We ran LAK + Landauer transport on the Σ19 (532)[-111] symmetric tilt grain boundary in fcc Cu (remark: the same calculation in r2SCAN missed its lab check) and found that its specific resistance is 0.167 fΩ m², its mean electron reflection probability is 15.9 % and its Landauer G/A is 0.9514 ×10¹⁵ S/m².